{"compound": "Al3YGe3", "space_group": "R-3", "method": "DFT-r2SCAN", "EFG V_zz (Ge) [×10²¹ V/m²]": 4.60, "asymmetry parameter of the electric field gradient at Ge": 0.79, "Ge quadrupolar coupling magnitude [MHz]": 21.8, "max. NQR freq. (Ge) [MHz]": 3.44}
{"compound": "ZnNi2WO6", "space_group": "R3", "method": "r2SCAN+U", "EFG V_zz (Zn) [×10²¹ V/m²]": 8.76, "asymmetry parameter of the electric field gradient at Zn": 0.00, "Zn quadrupolar coupling magnitude [MHz]": 25.9, "max. NQR freq. (Zn) [MHz]": 7.76, "EFG V_zz (W) [×10²¹ V/m²]": 13.2, "asymmetry parameter of the electric field gradient at W": 0.00}
{"compound": "Y8Ge3AsTe3", "space_group": "R-3m", "method": "r2SCAN+rVV10", "EFG V_zz (Ge) [×10²¹ V/m²]": 1.63, "asymmetry parameter of the electric field gradient at Ge": 0.08, "Ge quadrupolar coupling magnitude [MHz]": 7.74, "max. NQR freq. (Ge) [MHz]": 1.29, "EFG V_zz (As) [×10²¹ V/m²]": 1.06, "asymmetry parameter of the electric field gradient at As": 0.00}
{"compound": "CdPaCl6", "space_group": "R-3", "method": "r2SCAN+rVV10", "EFG V_zz (Cd) [×10²¹ V/m²]": -0.189, "asymmetry parameter of the electric field gradient at Cd": 0.00, "EFG V_zz (Cl) [×10²¹ V/m²]": 8.11, "asymmetry parameter of the electric field gradient at Cl": 0.36, "Cl quadrupolar coupling magnitude [MHz]": 16.0, "max. NQR freq. (Cl) [MHz]": 8.18}
{"compound": "Sn2Pd4YCa", "space_group": "P-6m2", "method": "DFT-r2SCAN", "EFG V_zz (Ca) [×10²¹ V/m²]": -1.82, "asymmetry parameter of the electric field gradient at Ca": 0.00, "Ca quadrupolar coupling magnitude [MHz]": 1.80, "max. NQR freq. (Ca) [MHz]": 0.385, "EFG V_zz (Y) [×10²¹ V/m²]": -4.41, "asymmetry parameter of the electric field gradient at Y": 0.00}
{"compound": "AlAgTeSe", "space_group": "Cc", "method": "r2SCAN+rVV10", "EFG V_zz (Te) [×10²¹ V/m²]": -20.2, "asymmetry parameter of the electric field gradient at Te": 0.72, "EFG V_zz (Se) [×10²¹ V/m²]": -10.3, "asymmetry parameter of the electric field gradient at Se": 0.98}
{"compound": "Al5Ag3La2", "space_group": "P-4m2", "method": "DFT-r2SCAN", "EFG V_zz (La) [×10²¹ V/m²]": 4.43, "asymmetry parameter of the electric field gradient at La": 0.57, "La quadrupolar coupling magnitude [MHz]": 22.1, "max. NQR freq. (La) [MHz]": 4.57}
{"compound": "Pt2Mg2Ba", "space_group": "I4/mmm", "method": "DFT-r2SCAN", "EFG V_zz (Ba) [×10²¹ V/m²]": 7.46, "asymmetry parameter of the electric field gradient at Ba": 0.00, "Ba quadrupolar coupling magnitude [MHz]": 42.6, "max. NQR freq. (Ba) [MHz]": 21.3, "EFG V_zz (Mg) [×10²¹ V/m²]": 0.66, "asymmetry parameter of the electric field gradient at Mg": 0.00}
{"compound": "Ca2CuO2F2", "space_group": "I4/mmm", "method": "r2SCAN+U", "EFG V_zz (F) [×10²¹ V/m²]": 0.39, "asymmetry parameter of the electric field gradient at F": 0.00}
{"compound": "Ni3La2Sb4", "space_group": "P-4m2", "method": "DFT-r2SCAN", "EFG V_zz (La) [×10²¹ V/m²]": -0.64, "asymmetry parameter of the electric field gradient at La": 0.53, "La quadrupolar coupling magnitude [MHz]": 3.20, "max. NQR freq. (La) [MHz]": 0.666}
{"compound": "SnHf4MgC2", "space_group": "P-6m2", "method": "DFT-r2SCAN", "EFG V_zz (C) [×10²¹ V/m²]": 0.16, "asymmetry parameter of the electric field gradient at C": 0.00}
{"compound": "Pd6YSi4", "space_group": "P-6m2", "method": "DFT-r2SCAN", "EFG V_zz (Y) [×10²¹ V/m²]": -4.77, "asymmetry parameter of the electric field gradient at Y": 0.00}
{"compound": "Cu2SrLi2As2", "space_group": "R-3m", "method": "DFT-r2SCAN", "EFG V_zz (Li) [×10²¹ V/m²]": 0.00, "EFG V_zz (Sr) [×10²¹ V/m²]": -1.75, "asymmetry parameter of the electric field gradient at Sr": 0.00, "Sr quadrupolar coupling magnitude [MHz]": 12.9, "max. NQR freq. (Sr) [MHz]": 2.15, "EFG V_zz (Cu) [×10²¹ V/m²]": 8.91}
{"compound": "Al5Ta2Ge5", "space_group": "Cmcm", "method": "DFT-r2SCAN", "EFG V_zz (Ta) [×10²¹ V/m²]": -27.3, "asymmetry parameter of the electric field gradient at Ta": 0.36, "Ta quadrupolar coupling magnitude [MHz]": 2091, "max. NQR freq. (Ta) [MHz]": 442}
{"compound": "TlMg2InCl6", "space_group": "C2/c", "method": "r2SCAN+rVV10", "EFG V_zz (Tl) [×10²¹ V/m²]": -6.13, "asymmetry parameter of the electric field gradient at Tl": 0.10, "EFG V_zz (Mg) [×10²¹ V/m²]": 1.28, "asymmetry parameter of the electric field gradient at Mg": 0.75, "Mg quadrupolar coupling magnitude [MHz]": 6.14, "max. NQR freq. (Mg) [MHz]": 1.69}
{"compound": "Nb2BAs", "space_group": "P63/mmc", "method": "DFT-r2SCAN", "EFG V_zz (Nb) [×10²¹ V/m²]": -1.33, "asymmetry parameter of the electric field gradient at Nb": 0.00, "Nb quadrupolar coupling magnitude [MHz]": 10.3, "max. NQR freq. (Nb) [MHz]": 1.71, "EFG V_zz (B) [×10²¹ V/m²]": 0.06, "asymmetry parameter of the electric field gradient at B": 0.00}
{"compound": "PtCo3Sc2", "space_group": "R-3m", "method": "DFT-r2SCAN", "EFG V_zz (Sc) [×10²¹ V/m²]": 0.58, "asymmetry parameter of the electric field gradient at Sc": 0.00, "Sc quadrupolar coupling magnitude [MHz]": 3.07, "max. NQR freq. (Sc) [MHz]": 0.658, "EFG V_zz (Co) [×10²¹ V/m²]": -3.99, "asymmetry parameter of the electric field gradient at Co": 0.64}
{"compound": "NiRhZn2", "space_group": "P4/mmm", "method": "DFT-r2SCAN", "EFG V_zz (Ni) [×10²¹ V/m²]": 1.01, "asymmetry parameter of the electric field gradient at Ni": 0.00, "Ni quadrupolar coupling magnitude [MHz]": 3.97, "max. NQR freq. (Ni) [MHz]": 1.98, "EFG V_zz (Rh) [×10²¹ V/m²]": -1.00, "asymmetry parameter of the electric field gradient at Rh": 0.00}
{"compound": "pyrochlore Ta2Cd2O7", "method": "DFT-r2SCAN", "EFG V_zz (Cd) [×10²¹ V/m²]": -16.7, "asymmetry parameter of the electric field gradient at Cd": 0.00, "EFG V_zz (Ta) [×10²¹ V/m²]": 7.89, "asymmetry parameter of the electric field gradient at Ta": 0.00, "Ta quadrupolar coupling magnitude [MHz]": 605, "max. NQR freq. (Ta) [MHz]": 130}
{"compound": "NaUF6", "space_group": "Fm-3m", "method": "r2SCAN+U", "EFG V_zz (Na) [×10²¹ V/m²]": 0.00, "EFG V_zz (U) [×10²¹ V/m²]": 0.00, "EFG V_zz (F) [×10²¹ V/m²]": 4.56, "asymmetry parameter of the electric field gradient at F": 0.00}
{"compound": "WAlGe", "space_group": "Fdd2", "method": "DFT-r2SCAN", "EFG V_zz (Ge) [×10²¹ V/m²]": -6.66, "asymmetry parameter of the electric field gradient at Ge": 0.37, "Ge quadrupolar coupling magnitude [MHz]": 31.6, "max. NQR freq. (Ge) [MHz]": 5.20}
{"compound": "NiMg30CuO32", "space_group": "P4/mmm", "method": "r2SCAN+U", "EFG V_zz (Cu) [×10²¹ V/m²]": 27.0, "asymmetry parameter of the electric field gradient at Cu": 0.00, "Cu quadrupolar coupling magnitude [MHz]": 144, "max. NQR freq. (Cu) [MHz]": 71.9, "EFG V_zz (Ni) [×10²¹ V/m²]": 0.107, "asymmetry parameter of the electric field gradient at Ni": 0.00}
{"compound": "In5CuY3", "space_group": "P-62m", "method": "DFT-r2SCAN", "EFG V_zz (Y) [×10²¹ V/m²]": -3.35, "asymmetry parameter of the electric field gradient at Y": 0.30, "EFG V_zz (Cu) [×10²¹ V/m²]": -0.57, "asymmetry parameter of the electric field gradient at Cu": 0.00, "Cu quadrupolar coupling magnitude [MHz]": 3.05, "max. NQR freq. (Cu) [MHz]": 1.52}
{"compound": "C9H19O5P", "space_group": "P-1", "method": "r2SCAN+rVV10", "EFG V_zz (P) [×10²¹ V/m²]": 3.84, "asymmetry parameter of the electric field gradient at P": 0.10}
{"compound": "hexagonal CrSi2", "method": "DFT-r2SCAN", "EFG V_zz (Cr) [×10²¹ V/m²]": -1.82, "asymmetry parameter of the electric field gradient at Cr": 0.21, "Cr quadrupolar coupling magnitude [MHz]": 6.60, "max. NQR freq. (Cr) [MHz]": 3.32, "EFG V_zz (Si) [×10²¹ V/m²]": -1.23, "asymmetry parameter of the electric field gradient at Si": 0.57}
{"compound": "InCoLa3", "space_group": "R-3c", "method": "DFT-r2SCAN", "EFG V_zz (La) [×10²¹ V/m²]": 18.5, "asymmetry parameter of the electric field gradient at La": 0.03, "La quadrupolar coupling magnitude [MHz]": 92.4, "max. NQR freq. (La) [MHz]": 19.8, "EFG V_zz (Co) [×10²¹ V/m²]": 0.01, "EFG V_zz (In) [×10²¹ V/m²]": -0.54}
{"compound": "Na4SnCl6", "space_group": "Cmcm", "method": "DFT-r2SCAN", "EFG V_zz (Sn) [×10²¹ V/m²]": 6.81, "asymmetry parameter of the electric field gradient at Sn": 0.59}
{"compound": "ZnAu5Ag4", "space_group": "P4/mmm", "method": "DFT-r2SCAN", "EFG V_zz (Zn) [×10²¹ V/m²]": -1.50, "asymmetry parameter of the electric field gradient at Zn": 0.00, "Zn quadrupolar coupling magnitude [MHz]": 4.41, "max. NQR freq. (Zn) [MHz]": 1.32}
{"compound": "cubic perovskite PbRbCl3", "space_group": "Pm-3m", "method": "r2SCAN+rVV10", "EFG V_zz (Rb) [×10²¹ V/m²]": 0.00, "EFG V_zz (Pb) [×10²¹ V/m²]": 0.00, "EFG V_zz (Cl) [×10²¹ V/m²]": 7.37, "asymmetry parameter of the electric field gradient at Cl": 0.00, "Cl quadrupolar coupling magnitude [MHz]": 14.6, "max. NQR freq. (Cl) [MHz]": 7.28}
{"compound": "MgZrS3", "space_group": "P21/m", "method": "DFT-r2SCAN", "EFG V_zz (Mg) [×10²¹ V/m²]": -0.33, "asymmetry parameter of the electric field gradient at Mg": 0.69, "Mg quadrupolar coupling magnitude [MHz]": 1.57, "max. NQR freq. (Mg) [MHz]": 0.438, "EFG V_zz (Zr) [×10²¹ V/m²]": -2.82, "asymmetry parameter of the electric field gradient at Zr": 0.16}
{"compound": "Sn2Pt9Ge", "space_group": "P4/mmm", "method": "DFT-r2SCAN", "EFG V_zz (Sn) [×10²¹ V/m²]": 0.86, "asymmetry parameter of the electric field gradient at Sn": 0.00, "EFG V_zz (Ge) [×10²¹ V/m²]": -1.30, "asymmetry parameter of the electric field gradient at Ge": 0.00, "Ge quadrupolar coupling magnitude [MHz]": 6.16, "max. NQR freq. (Ge) [MHz]": 1.03}
{"compound": "monoclinic SnK2Br6", "method": "r2SCAN+rVV10", "EFG V_zz (K) [×10²¹ V/m²]": 0.52, "asymmetry parameter of the electric field gradient at K": 0.83, "K quadrupolar coupling magnitude [MHz]": 0.758, "max. NQR freq. (K) [MHz]": 0.420, "EFG V_zz (Sn) [×10²¹ V/m²]": -0.88, "asymmetry parameter of the electric field gradient at Sn": 0.32}